Calculated properties

Task: estimate the r2SCAN with spin–orbit coupling result for Cu$_{2}$GeO$_{3}$ (Imm2) (remark: The undoped crystal's own electrons and holes change the coefficient by 10 μV/K or more up to 10²⁰ per cm³ at 300 K, up to 10²¹ at 600 K and up to 10²¹ at 900 K, and the second set's often at heavier doping and lower temperature too. Those values, of which some even have their sign reversed, hang on the gap, and on giving electrons and holes the same relaxation time. r2SCAN can close a real gap. HSE06 gives these bands a gap of 1.30 eV).
Answer: intrinsic σ/τ at room temperature 1.5 ×10¹⁸ per Ω m s, intrinsic σ/τ at 600 K 4.1 ×10¹⁸ per Ω m s and intrinsic σ/τ at 900 K 7.6 ×10¹⁸ per Ω m s

Q: What does r2SCAN+rVV10 give for CdZn3Se4 (P-4m2)?
A: The pressure coefficient of the highest-frequency mode is 4.2 cm-1/GPa, the mode Grüneisen parameter γ of the highest optical phonon is 1.16, the γ$_{min}$ for phonon modes with ω ≥ 50 cm-1 is -1.1 and the bulk modulus B is 64 GPa.